First-principles data

crystal & symmetry & system & functional & remark & result \\
\hline
Sc2RuCo & P4/mmm & - & r²SCAN & - & volume 15.6 Å³ per atom \\
Zn2Cd2SeS3 & P1 & - & PET-OMAD-S+D3(BJ) (machine-learned potential) & - & lowest optical phonon at the zone centre (negative if imaginary) 46.44 cm⁻¹ \\
HfPt$_{7}$ & Fm$\bar{3}$m & - & LDA & - & formation energy -0.54 eV per atom \\
PdTl$_{2}$Cl$_{6}$ & Fm$\bar{3}$m & - & GGA-PBEsol & - & longitudinal speed of sound in a polycrystal 2.449 km/s; transverse speed of sound in a polycrystal 1.298 km/s; elastic Debye temperature 147.6 K \\
YGaAl$_{2}$ & P4/mmm & - & GGA-PBEsol & without LO-TO splitting & highest zone-center phonon frequency 291 cm⁻¹ \\
GeSiC$_{2}$ & R3m & +1.2% shear strain between [1-100] and [0001] & r²SCAN & - & energy relative to the unstrained cell 0.626 meV/atom; shear stress 1.438 GPa \\
Ag$_{2}$ScGaSSe$_{3}$ & P1 & - & HSE & - & mean distance from Sc to its 4 nearest neighbours 2.546 Å \\
CsMgZn$_{3}$Bi$_{3}$ & Pmm2 & - & SG4 & - & volume 29.4 Å³ per atom \\